First-principles data

compound	space group	system	functional	remark	mean electron effective mass [electron masses]
MgCd2Zn4Te7	#160	+0.75% (0001) biaxial strain	r²SCAN	-	0.12
BaSc2HfO6	#123	at the lattice parameters of BaAl2HfO6	mBJ	-	0.58
GaAl2As3	P3m1	-	PBEsol	-	0.08
Sc2CuAgO4	#187	-	r²SCAN	-	0.85
BAlN2	#29	-3% (001) biaxial strain	LDA	-	0.52
MgBe4SSe4	#160	under biaxial strain of +3% in the (10-10) plane, other dimensions fixed	EV93	-	0.44
spinel-type lithium molybdate	-	-	HSE06	-	2.23
ScSiGeTaO8	#119	under biaxial strain of +2.4% in the (001) plane, other dimensions fixed	r²SCAN	doubtful	2.36